PbSi2Ge3 (space group P3m1) was studied in HSE06, where its D(E) averaged from about 0.4 eV below to about 0.4 eV above E_F equals 0.129 states/eV per atom, its G_Hill equals 40.03 GPa, its Hill Young's modulus E_H equals 99.75 GPa, its c11 equals 120.2 GPa, its c12 equals 41.91 GPa and its c13 equals 29.66 GPa. AlGaTa2O8 (space group Cm) was studied in r2SCAN, where its lowest zone-centre optic mode frequency (negative when imaginary) equals 91.86 cm^-1, its relative permittivity ε_r (electronic contribution, averaged over directions) equals 3.795 and its direction-averaged n(0) equals 1.948. VMoGe4 (space group C2/m) was studied in PBEsol, where its D(E) averaged from about 0.2 eV below to about 0.2 eV above E_F equals 0.399 states/eV per atom, its G_Hill equals 128.7 GPa, its Hill Young's modulus E_H equals 305.7 GPa, its direction-averaged ω_p equals 3.487 eV, its ρ × λ (directional average) equals 17.23 10⁻¹⁶ Ω m² and its Poisson's ratio (Hill) equals 0.188. Ga5In3N6As2 (space group P3m1) was studied in HSE06, where its calculated band gap E_g equals 0.0 eV. Within rVV10, Mo2WSe6 (space group Cm) (at 1 GPa) (remark: without LO-TO splitting) is found to have a highest Γ-point phonon frequency of 323 cm^-1. Cr2FeAl (space group Pmmm) ((001) in-plane biaxial strain of -2.4%) was studied in r2SCAN, where its lowest zone-centre optic mode frequency (negative when imaginary) equals 145.4 cm^-1. SrRu2P2 (space group Fmmm) was studied in MACE-MPA-0 (machine-learned potential), where its average volume per atom equals 19 Å^3/atom. Zn6TiO8 (space group Fm-3m) was studied in PBEsol+U, where its m_e* equals 0.24 m0. Mg2SnGeAs4 (space group I-4) was studied in mBJ, where its hole conductivity effective mass (directional harmonic mean) equals 0.274 m0. Within WC, HfTiAuCu (space group P4mm) is found to have a D(E) averaged from about 0.4 eV below to about 0.4 eV above E_F of 0.567 states/eV per atom. Ba2N2F (space group C2/c) ((001) in-plane biaxial strain of -1%) was studied in PBEsol (remark: without LO-TO splitting), where its highest Γ-point phonon frequency equals 1339 cm^-1. CsRbLi4BiSb (space group Pmm2) was studied in PBEsol, where its lowest zone-centre optic mode frequency (negative when imaginary) equals 36.68 cm^-1. Within r2SCAN, ScAgCuCd (space group F-43m) is found to have a lowest zone-centre optic mode frequency (negative when imaginary) of 97.43 cm^-1. SrIrGe2 (space group R-3m) was studied in PBEsol, where its θ_D from the mean sound velocity equals 241.0 K. ordered Ge0.5Sn0.5 (space group P-6m2) was studied in LDA, where its D(E) averaged from about 0.2 eV below to about 0.2 eV above E_F equals 0.061 states/eV per atom. KRb3Pt2H4 (space group P-4m2) (-2.4% uniaxial strain along [100], other dimensions held) was studied in HSE06, where its calculated direct band gap equals 2.868 eV.